Relaxed structures from a DFT study of interstitial H near the interface of HfO2/SiO2 on Si(001)

They can include metastable forms and reference structures, such as a clean host or a free molecule. Learned potentials proposed many of the starting structures, and made any amorphous part.

A periodic cell (H5Hf33O130Si122, charge +1), relaxed in r2SCAN:
290
Lattice="10.8885 0 0 0 10.8885 0 1.0762 -0.3654 37.9438" pbc="T T T"
O 2.843 2.748 0.101
O 8.318 8.122 0.159
Si 4.022 3.873 0.264
Si 9.448 9.29 0.261
Si 1.59 1.747 0.417
Si 1.997 7.08 0.407
Si 4.099 9.409 0.412
Si 7.194 6.991 0.488
Si 7.491 1.818 0.563
Si 9.17 3.594 0.593
Si 0.23 8.178 1.549
Si 2.826 0.072 1.611
Si 5.662 2.807 1.644
Si 8.471 0.041 1.705
Si 3.029 5.478 1.717
Si 5.63 8.217 1.734
Si 0.096 2.786 1.841
Si 8.303 5.405 1.785
Si 4.266 1.402 2.971
Si 9.776 6.814 2.993
Si 1.527 9.557 2.999
Si 7.029 9.592 3.042
Si 6.921 4.126 3.15
Si 1.556 4.176 3.064
Si 4.344 6.822 3.122
Si 9.779 1.315 3.181
Si 5.626 0.049 4.377
Si 8.345 2.727 4.429
Si 2.924 2.759 4.372
Si 0.211 5.511 4.433
Si 2.911 8.208 4.378
Si 8.399 8.187 4.365
Si 0.252 -0.027 4.489
Si 5.645 5.489 4.53
Si 1.604 1.394 5.785
Si 6.98 1.384 5.775
Si 4.249 4.101 5.796
Si 9.731 4.111 5.767
Si 1.567 6.865 5.776
Si 7.056 6.857 5.802
Si 9.733 9.518 5.79
Si 4.283 9.562 5.757
Si 8.361 0.018 7.108
Si 0.212 2.75 7.127
Si 5.636 2.75 7.132
Si 2.909 5.492 7.129
Si 5.66 8.212 7.133
Si 2.95 0.037 7.154
Si 8.393 5.469 7.158
Si 0.205 8.18 7.157
Si 4.316 1.398 8.518
Si 9.716 1.38 8.472
Si 1.562 4.135 8.487
Si 6.999 4.102 8.493
Si 4.294 6.829 8.488
Si 9.745 6.827 8.532
Si 1.57 9.547 8.495
Si 7.028 9.567 8.5
Si 11.057 -0.002 9.826
Si 8.348 2.727 9.848
Si 2.957 2.804 9.831
Si 5.695 0.044 9.866
Si 5.65 5.466 9.858
Si 11.1 5.464 9.882
Si 2.951 8.199 9.854
Si 8.369 8.197 9.873
Si 1.566 1.398 11.069
Si 9.686 4.103 11.191
Si 1.587 6.84 11.218
Si 6.992 6.836 11.22
Si 4.356 9.553 11.196
Si 7.03 1.377 11.285
Si 4.319 4.123 11.269
Si 9.708 9.556 11.266
Si 2.97 0.104 12.4
Si 11.065 2.674 12.428
Si 2.968 5.532 12.603
Si 8.345 5.483 12.572
Si 5.684 8.2 12.632
Si 11.113 8.195 12.58
Si 8.333 -0.019 12.697
Si 5.68 2.747 12.655
Si 1.532 4.057 13.708
Si 1.674 9.626 13.749
Si 4.285 1.327 13.931
Si 9.794 1.343 13.926
Si 9.738 6.835 13.935
Si 7.021 4.139 14.023
Si 4.259 6.932 14.048
Si 7.005 9.502 14.159
Si 2.629 2.533 15.061
Si 10.944 5.201 15.072
Si 0.566 0.205 15.167
Si 8.738 2.991 15.18
Si 3.284 8.785 15.219
Si 5.096 10.416 15.245
Si 5.861 5.78 15.308
Si 8.243 7.865 15.461
O 1.575 1.411 15.627
O 9.852 4.104 15.692
O 7.064 6.783 15.777
H 0.848 5.827 16.155
O 3.07 3.359 16.396
O 8.178 2.214 16.51
H 5.366 -0.039 16.648
O 11.203 10.264 16.57
O 5.13 5.41 16.722
O 2.49 8.653 16.688
O 8.91 8.117 16.959
Si 1.288 9.369 17.528
Si 2.602 3.403 17.939
O 6.475 3.547 17.934
Si 7.869 2.729 18.005
O 10.035 5.929 17.989
O 1.075 3.987 18.073
Si 5.318 4.659 18.123
Si 9.792 7.52 18.187
O 11.227 8.264 18.238
O 2.7 1.915 18.547
O 9.229 3.486 18.515
O 3.828 4.231 18.642
Si 10.509 4.508 18.628
O 1.976 10.268 18.692
O 7.488 1.497 18.96
O 5.95 5.589 19.299
Si 2.084 0.779 19.491
O 9.017 7.744 19.636
O 0.585 1.309 19.869
O 6.702 10.074 19.982
Si 7.563 0.552 20.245
O 10.74 4.76 20.207
O 9.155 0.26 20.459
Si 6.395 5.189 20.802
O 2.947 0.606 20.85
Si 10.425 1.048 21.038
O 7.844 4.549 21.099
Si 9.213 7.996 21.223
Hf 6.021 8.793 21.286
O 5.3 4.151 21.441
O 6.383 6.656 21.523
O 7.094 1.224 21.635
O 10.367 8.973 21.605
O 3.271 5.765 21.668
Hf 9.741 4.477 21.805
O 10.057 2.425 21.9
O 4.171 8.24 21.913
O 9.353 6.59 22.091
O 1.568 7.709 22.148
O 7.865 8.56 22.056
O 2.847 3.158 22.165
Si 3.902 4.367 22.184
O 11.112 0.304 22.315
Si 3.029 7.19 22.371
O 5.431 10.265 22.564
Hf 3.143 1.043 22.752
O 11.307 4.827 23.146
Hf 0.713 9.248 23.112
Hf 7.602 6.628 23.319
O 2.61 9.969 23.286
Hf 6.591 0.851 23.508
O 4.902 1.945 23.559
O 1.617 1.829 23.757
O 6.489 4.997 23.836
Hf 10.456 1.555 23.926
O 3.864 4.592 23.85
O 8.427 1.979 24.007
O 8.875 4.861 23.957
O 3.357 7.203 24.051
O 5.899 7.601 24.056
Hf 4.464 9.191 24.109
Hf 1.861 3.844 24.164
Hf 10.436 6.034 24.729
O 11.464 7.838 24.653
O 10.642 10.616 24.713
O 8.729 7.438 24.801
O 6.245 10.144 24.88
Hf 7.526 3.597 25.014
Hf 5.07 5.919 24.974
O 3.736 0.334 25.073
O 11.006 3.087 25.251
O 6.583 1.673 25.528
O 1.385 5.49 25.47
Hf 4.545 2.2 25.685
O 2.727 3.04 25.918
O 5.605 4.007 25.963
Hf 2.157 7.341 25.978
O 3.724 8.776 26.025
O 6.701 6.283 26.357
O 3.761 6.003 26.485
O 8.638 9.738 26.541
O 9.798 5.999 26.62
Hf 6.863 -0.249 26.729
Hf 8.316 7.564 26.796
Hf 10.548 10.447 26.765
O 1.473 0.79 26.852
O 8.013 3.754 26.911
O 1.28 9.127 26.862
Hf 3.044 10.485 26.9
O 9.932 1.465 27.017
Hf 0.94 2.728 27.126
O 4.679 0.938 27.358
O 6.475 8.852 27.562
Hf 6.541 4.903 27.905
O 1.994 6.92 28.032
O 9.979 7.89 28.105
O 7.259 1.133 28.182
O 10.397 3.903 28.203
Hf 8.878 2.48 28.379
O 2.229 3.795 28.364
Hf 3.446 5.455 28.381
O 4.881 3.74 28.521
O 8.03 6.153 28.575
Hf 9.964 5.83 28.768
O 10.619 10.312 28.849
O 5.206 6.408 28.857
O 2.779 9.723 28.87
Hf 0.857 8.499 28.956
Hf 5.585 1.864 29.2
O 0.881 1.842 29.352
O 7.306 3.463 29.4
Hf 5.732 8.36 29.384
O 5.393 10.531 29.681
O 3.692 1.524 29.886
O 11.233 6.833 30.101
Hf 2.278 2.929 30.187
H 1.764 5.947 30.208
O 9.263 1.859 30.273
O 2.606 5.414 30.332
O 7.352 8.23 30.346
Hf 3.586 10.385 30.532
Hf 10.855 0.446 30.581
O 9.574 4.653 30.757
O 4.391 8.503 30.909
O 0.896 9.332 30.875
O 5.875 2.457 31.224
Hf 7.94 3.234 31.403
O 1.882 0.861 31.589
O 1.099 3.701 31.718
O 3.611 3.565 31.849
Si 7.702 8.398 31.916
Si 10.597 4.502 31.997
O 7.034 4.909 32.062
O 9.171 7.822 32.124
Hf 11.159 7.877 32.179
O 9.86 0.057 32.276
O 2.393 7.238 32.328
O 7.452 9.936 32.326
Si 4.818 2.667 32.45
O 7.82 1.702 32.63
Hf 2.553 5.217 32.566
O 11.247 5.824 32.651
O 6.498 7.577 32.734
O 3.207 9.885 32.709
O 4.143 1.236 32.829
Si 8.394 0.234 32.938
Si 2.683 0.508 32.99
O 4.698 5.97 32.95
Hf 4.062 8.001 32.994
O 9.752 3.595 33.075
Si 6.361 5.93 33.088
O 5.374 3.359 33.814
O 11.152 8.756 33.93
O 1.864 0.789 34.311
O 2.432 5.219 34.482
O 7.17 5.833 34.494
O 8.241 0.069 34.557
Si 9.957 3.448 34.748
O 3.419 7.638 34.838
O 11.485 2.9 35.071
O 8.755 2.521 35.248
O 9.231 7.479 35.215
O 3.446 2.549 35.292
O 9.616 4.93 35.277
Si 5.074 2.814 35.352
Si 10.716 8.169 35.371
O 6.163 1.587 35.457
Si 1.921 1.96 35.453
Si 8.46 6.073 35.476
Si 2.428 6.499 35.49
Si 7.774 1.255 35.558
O 11.802 7.018 35.706
O 5.411 3.817 36.588
O 10.778 9.253 36.598
O 1.847 1.265 36.906
O 2.832 5.921 36.941
O 7.836 6.017 36.967
O 8.096 0.81 37.061
H 5.816 9.608 37.135
H 10.723 3.648 37.202
O 4.088 7.908 37.879

A periodic cell (H5Hf33O130Si122, net moment 1 μB), relaxed in r2SCAN:
290
Lattice="10.8885 0 0 0 10.8885 0 1.0762 -0.3654 37.9438" pbc="T T T"
O 2.88 2.722 0.2
O 8.34 8.102 0.24
Si 9.491 9.247 0.231
Si 4.067 3.839 0.275
Si 1.617 1.718 0.414
Si 2.028 7.019 0.351
Si 4.13 9.369 0.403
Si 7.547 1.772 0.518
Si 7.226 6.949 0.482
Si 9.216 3.564 0.584
Si 0.27 8.126 1.538
Si 2.855 0.032 1.614
Si 5.713 2.752 1.641
Si 8.513 0.004 1.701
Si 3.056 5.445 1.723
Si 5.658 8.178 1.741
Si 8.336 5.36 1.794
Si 0.12 2.748 1.858
Si 4.301 1.36 2.964
Si 9.809 6.776 2.985
Si 1.551 9.512 2.99
Si 7.061 9.559 3.031
Si 1.585 4.141 3.062
Si 6.951 4.08 3.15
Si 4.363 6.792 3.123
Si 9.8 1.278 3.189
Si 5.655 0.01 4.383
Si 2.953 2.719 4.376
Si 8.369 2.689 4.448
Si 0.234 5.471 4.442
Si 8.425 8.148 4.367
Si 2.931 8.174 4.392
Si 5.664 5.446 4.529
Si 0.275 10.817 4.492
Si 6.998 1.345 5.785
Si 1.624 1.354 5.783
Si 4.27 4.065 5.799
Si 9.753 4.075 5.776
Si 1.585 6.827 5.782
Si 7.074 6.818 5.797
Si 4.306 9.529 5.761
Si 9.753 9.48 5.793
Si 8.378 -0.023 7.123
Si 0.232 2.709 7.139
Si 5.651 2.714 7.147
Si 2.926 5.452 7.143
Si 5.678 8.172 7.142
Si 2.967 0.001 7.165
Si 8.407 5.433 7.169
Si 0.22 8.141 7.171
Si 9.73 1.344 8.482
Si 4.325 1.366 8.529
Si 1.575 4.097 8.499
Si 7.013 4.067 8.503
Si 4.308 6.793 8.496
Si 9.755 6.792 8.542
Si 1.583 9.513 8.502
Si 7.04 9.528 8.51
Si 11.068 -0.039 9.845
Si 5.703 0.01 9.88
Si 8.359 2.689 9.866
Si 2.964 2.767 9.855
Si 5.66 5.429 9.876
Si 11.107 5.425 9.897
Si 2.961 8.164 9.868
Si 8.378 8.159 9.894
Si 1.569 1.362 11.091
Si 9.692 4.068 11.209
Si 1.592 6.805 11.226
Si 6.997 6.8 11.238
Si 4.36 9.523 11.206
Si 7.034 1.343 11.299
Si 4.326 4.09 11.287
Si 9.715 9.52 11.28
Si 2.971 0.067 12.432
Si 11.066 2.637 12.461
Si 8.344 5.44 12.601
Si 2.97 5.503 12.623
Si 5.684 8.173 12.646
Si 11.116 8.152 12.6
Si 8.335 -0.057 12.714
Si 5.685 2.714 12.679
Si 1.534 4.031 13.726
Si 1.67 9.586 13.77
Si 9.784 1.305 13.949
Si 4.286 1.298 13.954
Si 9.737 6.795 13.952
Si 7.013 4.106 14.053
Si 4.25 6.922 14.056
Si 7.004 9.467 14.171
Si 2.626 2.508 15.094
Si 10.946 5.167 15.105
Si 0.555 0.161 15.2
Si 8.723 2.943 15.229
Si 5.837 5.761 15.331
Si 3.279 8.771 15.267
Si 5.106 10.394 15.271
Si 8.245 7.831 15.486
O 1.566 1.374 15.598
O 9.852 4.058 15.676
O 7.06 6.748 15.769
H 0.863 5.796 16.171
O 3.038 3.313 16.429
O 8.163 2.166 16.542
O 11.21 10.238 16.596
H 5.396 -0.059 16.666
O 5.044 5.431 16.704
O 2.498 8.661 16.723
O 8.92 8.11 16.947
Si 1.29 9.364 17.598
O 6.457 3.606 17.804
O 10.018 5.913 17.937
Si 7.815 2.745 18.031
Si 2.559 3.372 17.988
O 1.036 3.974 18.063
Si 5.276 4.67 18.117
Si 9.781 7.498 18.209
O 11.227 8.229 18.234
O 9.193 3.49 18.487
O 2.646 1.891 18.593
O 3.8 4.213 18.634
Si 10.475 4.509 18.649
O 1.964 10.267 18.744
O 7.337 1.58 19.006
O 5.91 5.61 19.256
Si 2.058 0.771 19.601
O 8.983 7.729 19.612
O 11.437 1.273 19.93
O 6.6 10.12 19.965
O 10.697 4.794 20.2
O 9.087 0.297 20.342
Si 7.482 0.578 20.268
Si 6.342 5.255 20.787
O 2.928 0.616 20.934
O 7.785 4.591 21.02
Si 10.314 1.056 21.054
Si 9.186 8.025 21.211
Hf 5.951 8.881 21.344
O 5.245 4.223 21.415
O 6.344 6.737 21.457
O 10.37 8.99 21.501
O 3.211 5.801 21.633
O 7.085 1.207 21.682
Hf 9.661 4.469 21.807
O 4.095 8.28 21.783
O 9.945 2.449 21.852
O 7.846 8.621 22.016
O 9.315 6.622 22.078
O 1.514 7.75 22.121
O 2.846 3.187 22.194
Si 3.865 4.43 22.206
Si 2.981 7.24 22.324
O 10.889 0.301 22.365
O 5.303 10.366 22.585
Hf 3.198 1.103 22.869
O 11.231 4.758 23.093
Hf 0.661 9.296 23.092
Hf 7.531 6.702 23.295
O 2.55 10.006 23.32
Hf 6.517 0.908 23.581
O 4.924 2.07 23.584
O 1.544 1.817 23.698
O 3.793 4.703 23.846
O 6.407 5.11 23.787
O 8.796 4.88 23.875
Hf 10.399 1.556 24.011
O 8.368 2.024 24.022
O 3.306 7.28 23.999
O 5.827 7.688 23.984
Hf 4.392 9.261 24.143
Hf 1.832 3.83 24.155
Hf 10.378 6.061 24.611
O 11.38 7.885 24.598
O 8.667 7.483 24.741
O 10.643 10.622 24.768
O 6.209 10.167 24.881
Hf 7.442 3.66 24.956
Hf 4.982 6.015 24.99
O 3.743 0.427 25.077
O 11.006 3.078 25.283
O 1.347 5.527 25.291
O 6.533 1.716 25.591
O 2.714 3.041 25.891
O 5.557 4.132 25.861
Hf 2.045 7.336 25.911
O 3.682 8.774 26.001
Hf 4.593 2.304 26.054
O 6.638 6.313 26.32
O 9.758 6.009 26.479
O 8.57 9.764 26.491
O 3.668 6.145 26.557
O 1.456 0.776 26.847
O 7.972 3.75 26.845
Hf 8.278 7.594 26.762
Hf 10.485 10.37 26.821
Hf 6.764 10.614 26.766
O 1.3 9.093 26.878
Hf 3.016 10.475 26.873
O 9.94 1.423 27.05
Hf 0.982 2.718 27.168
O 4.774 0.653 27.403
O 6.474 8.786 27.595
Hf 6.474 4.879 27.832
O 1.353 6.605 27.792
O 5.08 3.172 28.035
O 9.947 8.011 27.954
O 10.407 3.917 28.149
O 7.359 1.046 28.196
Hf 8.878 2.514 28.327
O 2.297 3.864 28.332
O 8.077 6.099 28.446
Hf 3.118 5.772 28.542
Hf 10.075 5.906 28.575
O 5.178 6.262 28.838
O 2.772 9.851 28.853
O 10.691 10.304 28.892
Hf 0.941 8.475 28.956
Hf 5.697 1.687 29.255
O 0.989 1.89 29.338
H 2.821 7.527 29.335
O 7.276 3.441 29.394
Hf 5.711 8.23 29.39
O 5.438 10.44 29.727
O 3.778 1.498 29.933
O 11.044 6.964 30.104
O 9.315 1.875 30.224
Hf 2.429 2.988 30.183
O 2.976 5.079 30.412
O 7.327 8.098 30.372
Hf 3.592 10.356 30.538
Hf 10.946 0.504 30.55
O 9.556 4.615 30.761
O 1.028 9.349 30.884
O 4.456 8.492 30.969
O 5.879 2.485 31.257
Hf 7.96 3.259 31.347
O 1.981 0.849 31.627
O 1.101 3.679 31.643
Si 7.72 8.389 31.912
Si 10.615 4.483 31.952
O 3.528 3.363 32.112
O 7.1 4.922 32.09
Hf 11.188 7.861 32.081
O 9.927 0.074 32.246
O 9.194 7.865 32.182
O 7.492 9.955 32.246
O 2.421 7.201 32.286
Si 4.861 2.58 32.522
Hf 2.539 5.173 32.453
O 7.877 1.717 32.606
O 11.268 5.806 32.604
O 6.548 7.591 32.804
O 3.219 9.828 32.766
Si 8.447 0.239 32.865
O 4.288 1.109 32.943
Si 2.77 0.47 33.014
O 4.755 5.942 32.971
Hf 4.074 7.952 32.97
O 9.84 3.58 33.101
Si 6.402 5.936 33.098
O 5.477 3.299 33.863
O 11.219 8.681 33.921
O 1.941 0.786 34.336
O 2.451 5.17 34.436
O 8.284 0.049 34.502
O 7.204 5.803 34.527
Si 10.025 3.429 34.736
O 3.437 7.602 34.863
O 11.544 2.889 35.136
O 8.841 2.485 35.282
O 9.659 4.888 35.33
O 9.275 7.442 35.27
Si 10.78 8.104 35.337
O 3.526 2.52 35.388
Si 5.151 2.776 35.371
Si 2.459 6.432 35.432
Si 7.853 1.217 35.521
O 6.241 1.557 35.548
Si 1.987 1.954 35.453
Si 8.504 6.033 35.469
O 11.843 6.961 35.77
O 5.471 3.781 36.635
O 10.817 9.198 36.595
O 1.887 1.252 36.927
O 2.882 5.851 36.915
O 8.196 0.735 37.035
O 7.877 5.977 36.984
H 5.853 9.577 37.139
H 10.813 3.656 37.229
O 4.122 7.864 37.902

A periodic cell (H5Hf33O130Si122, net moment 1 μB), relaxed in r2SCAN:
290
Lattice="10.8885 0 0 0 10.8885 0 1.0762 -0.3654 37.9438" pbc="T T T"
O 2.847 2.738 0.121
O 8.318 8.114 0.181
Si 4.027 3.863 0.253
Si 9.453 9.279 0.255
Si 1.592 1.735 0.408
Si 2 7.067 0.393
Si 4.104 9.4 0.414
Si 7.198 6.975 0.483
Si 7.494 1.808 0.55
Si 9.175 3.584 0.59
Si 0.235 8.165 1.543
Si 2.828 0.063 1.611
Si 5.666 2.797 1.638
Si 8.474 0.032 1.698
Si 3.032 5.467 1.71
Si 5.634 8.202 1.733
Si 0.098 2.772 1.838
Si 8.306 5.391 1.786
Si 4.271 1.392 2.969
Si 9.78 6.803 2.991
Si 1.529 9.544 2.996
Si 7.032 9.582 3.038
Si 6.923 4.113 3.149
Si 1.559 4.164 3.058
Si 4.344 6.81 3.12
Si 9.779 1.303 3.18
Si 5.628 0.037 4.375
Si 2.926 2.748 4.37
Si 8.346 2.714 4.43
Si 0.214 5.497 4.431
Si 2.912 8.196 4.378
Si 8.402 8.176 4.363
Si 0.252 -0.04 4.486
Si 5.645 5.476 4.529
Si 1.605 1.381 5.783
Si 6.981 1.37 5.776
Si 4.25 4.09 5.797
Si 9.733 4.098 5.767
Si 7.058 6.845 5.801
Si 1.568 6.852 5.776
Si 9.734 9.506 5.79
Si 4.285 9.551 5.756
Si 8.361 0.004 7.111
Si 0.213 2.737 7.128
Si 5.637 2.737 7.134
Si 2.91 5.479 7.132
Si 5.661 8.199 7.134
Si 2.951 0.025 7.154
Si 8.394 5.457 7.158
Si 0.206 8.166 7.159
Si 4.315 1.386 8.521
Si 9.718 1.367 8.474
Si 1.562 4.122 8.491
Si 7 4.089 8.495
Si 4.295 6.816 8.491
Si 9.745 6.814 8.535
Si 1.571 9.535 8.497
Si 7.028 9.553 8.504
Si 11.058 -0.015 9.829
Si 2.956 2.79 9.837
Si 5.694 0.032 9.869
Si 8.349 2.713 9.851
Si 11.099 5.449 9.886
Si 5.65 5.452 9.862
Si 2.952 8.186 9.857
Si 8.369 8.182 9.879
Si 1.565 1.384 11.076
Si 9.686 4.088 11.199
Si 1.587 6.827 11.221
Si 6.992 6.82 11.227
Si 4.355 9.541 11.201
Si 7.029 1.364 11.29
Si 4.32 4.11 11.275
Si 9.708 9.542 11.27
Si 2.968 0.089 12.409
Si 11.064 2.659 12.437
Si 2.968 5.52 12.609
Si 8.342 5.464 12.582
Si 5.683 8.188 12.636
Si 11.113 8.179 12.585
Si 8.332 -0.034 12.701
Si 5.681 2.734 12.663
Si 1.534 4.044 13.716
Si 1.672 9.611 13.759
Si 4.284 1.314 13.937
Si 9.791 1.326 13.935
Si 9.738 6.817 13.939
Si 7.017 4.123 14.039
Si 4.257 6.925 14.053
Si 7.006 9.486 14.164
Si 2.63 2.522 15.073
Si 10.944 5.185 15.08
Si 0.563 0.188 15.18
Si 8.735 2.968 15.198
Si 3.283 8.777 15.234
Si 5.852 5.771 15.318
Si 5.098 10.405 15.251
Si 8.247 7.849 15.469
O 1.572 1.397 15.62
O 9.851 4.085 15.686
O 7.064 6.769 15.773
H 0.851 5.812 16.159
O 3.065 3.338 16.409
O 8.189 2.183 16.525
O 11.209 10.256 16.584
H 5.373 -0.047 16.65
O 5.105 5.422 16.724
O 2.495 8.656 16.701
O 8.92 8.103 16.954
Si 1.293 9.367 17.557
O 6.482 3.565 17.871
Si 7.861 2.726 18.015
Si 2.6 3.383 17.96
O 10.041 5.916 17.98
O 1.073 3.973 18.077
Si 5.316 4.657 18.123
Si 9.794 7.505 18.197
O 11.23 8.25 18.239
O 9.227 3.479 18.509
O 2.702 1.898 18.566
O 3.832 4.217 18.641
Si 10.508 4.5 18.644
O 1.979 10.263 18.716
O 7.431 1.524 18.982
O 5.957 5.579 19.291
Si 2.092 0.772 19.538
O 9.005 7.732 19.626
O 0.59 1.302 19.885
O 6.68 10.076 19.981
O 10.737 4.762 20.213
Si 7.545 0.552 20.255
O 9.147 0.276 20.403
Si 6.397 5.2 20.805
O 2.951 0.604 20.891
Si 10.403 1.048 21.037
O 7.843 4.549 21.082
Si 9.206 7.998 21.219
Hf 6.006 8.816 21.32
O 5.297 4.167 21.438
O 6.39 6.674 21.504
O 10.376 8.969 21.557
O 7.107 1.2 21.658
O 3.261 5.764 21.654
Hf 9.735 4.477 21.825
O 10.039 2.43 21.885
O 4.153 8.24 21.86
O 9.342 6.593 22.083
O 1.557 7.708 22.128
O 7.87 8.577 22.055
O 2.873 3.15 22.186
Si 3.904 4.38 22.197
O 11.049 0.293 22.32
Si 3.02 7.196 22.354
O 5.384 10.295 22.576
Hf 3.183 1.05 22.812
O 11.308 4.811 23.143
Hf 0.698 9.243 23.1
Hf 7.592 6.641 23.324
O 2.586 9.964 23.284
Hf 6.59 0.85 23.545
O 4.942 1.98 23.604
O 1.606 1.818 23.744
O 6.473 5.017 23.824
Hf 10.445 1.556 23.934
O 3.852 4.629 23.85
O 8.864 4.856 23.937
O 8.42 1.992 24
O 3.347 7.226 24.03
O 5.886 7.624 24.025
Hf 4.434 9.206 24.125
Hf 1.875 3.833 24.18
O 11.444 7.826 24.629
Hf 10.426 6.02 24.73
O 10.632 10.613 24.706
O 8.719 7.426 24.801
O 6.229 10.136 24.887
O 3.729 0.333 25.048
Hf 7.498 3.602 24.999
Hf 5.059 5.943 24.982
O 11.006 3.095 25.244
O 1.379 5.486 25.46
O 6.607 1.659 25.559
Hf 4.579 2.182 25.794
O 2.734 3.023 25.926
O 5.572 4.037 25.961
Hf 2.129 7.336 25.979
O 3.702 8.764 26.025
O 6.684 6.269 26.339
O 3.732 6.025 26.479
O 8.628 9.722 26.52
O 9.804 5.995 26.62
O 1.454 0.792 26.843
Hf 8.284 7.543 26.803
O 1.237 9.121 26.847
Hf 10.52 10.448 26.754
Hf 6.844 10.608 26.752
O 8.002 3.748 26.881
Hf 3.008 10.469 26.888
O 9.92 1.471 26.983
Hf 0.922 2.733 27.126
O 4.686 0.792 27.371
O 6.508 8.797 27.563
Hf 6.476 4.838 27.895
O 1.939 6.94 28.025
O 9.93 7.883 28.127
O 7.304 1.051 28.209
O 10.358 3.889 28.197
Hf 8.844 2.462 28.344
O 2.159 3.861 28.336
Hf 3.438 5.499 28.399
O 7.999 6.111 28.55
O 4.742 3.856 28.708
Hf 9.93 5.812 28.763
O 5.199 6.45 28.833
O 10.598 10.329 28.841
O 2.728 9.72 28.865
Hf 11.701 8.497 28.95
Hf 5.573 1.879 29.1
O 0.904 1.856 29.34
O 7.276 3.447 29.368
Hf 5.753 8.353 29.391
O 5.385 10.474 29.659
O 3.681 1.506 29.844
Hf 2.324 2.96 30.129
O 11.2 6.832 30.115
H 1.733 5.965 30.213
O 9.261 1.875 30.258
O 2.584 5.448 30.343
O 7.374 8.206 30.366
Hf 3.59 10.376 30.498
Hf 10.859 0.47 30.562
O 9.554 4.643 30.758
O 4.377 8.473 30.905
O 11.742 9.327 30.874
O 5.878 2.479 31.209
Hf 7.909 3.22 31.367
O 1.887 0.842 31.58
O 1.104 3.69 31.675
O 3.606 3.57 31.843
Si 7.704 8.395 31.931
Si 10.598 4.478 31.975
O 7.051 4.915 32.067
O 9.164 7.812 32.177
Hf 11.151 7.862 32.162
O 9.866 0.079 32.268
O 2.378 7.235 32.342
O 7.457 9.938 32.33
Si 4.823 2.674 32.424
Hf 2.536 5.209 32.548
O 7.817 1.71 32.636
O 11.245 5.8 32.642
O 3.231 9.885 32.706
O 4.146 1.25 32.831
O 6.492 7.583 32.752
Si 8.401 0.243 32.924
O 4.701 5.964 32.947
Si 2.694 0.506 32.969
Hf 4.061 7.996 32.968
O 9.783 3.571 33.077
Si 6.361 5.93 33.084
O 5.372 3.362 33.804
O 11.161 8.743 33.93
O 1.88 0.784 34.301
O 2.43 5.21 34.476
O 7.17 5.831 34.5
O 8.258 0.072 34.55
Si 9.973 3.442 34.736
O 3.429 7.635 34.839
O 11.497 2.892 35.09
O 9.239 7.47 35.236
O 3.457 2.541 35.311
O 8.774 2.521 35.266
Si 5.082 2.812 35.332
O 9.625 4.921 35.277
Si 1.933 1.948 35.443
Si 10.728 8.158 35.364
Si 7.787 1.256 35.544
O 6.177 1.591 35.455
Si 8.467 6.062 35.467
Si 2.439 6.494 35.473
O 11.814 7.014 35.727
O 5.414 3.807 36.586
O 10.779 9.242 36.601
O 1.857 1.249 36.902
O 2.846 5.911 36.931
O 7.847 5.999 36.968
O 8.096 0.802 37.055
H 5.823 9.604 37.143
H 10.738 3.652 37.209
O 4.092 7.902 37.889
